Calculated properties

Zr2VFe3 (R-3m, no. 166), at a pressure of 8 GPa by LDA (remark: doubtful: the result may owe much to the strain of another method's geometry) => mean density of states in a window of roughly ±0.2 eV centred on EF 1.140 states/eV per atom, spin polarisation near the Fermi level -16.64 %, highest spin magnetic moment among all atomic sites 1.132 Bohr magnetons
BeAg2I4 (I-42m, no. 121) by PET-MAD-S 1.6 (machine-learned potential) => c44 9.47 GPa, Hill-averaged Poisson ratio 0.358, isotropic aggregate VP 2.058 km s⁻¹, polycrystalline transverse sound velocity 0.968 km s⁻¹, Debye temperature ΘD from the average sound velocity 98.83 K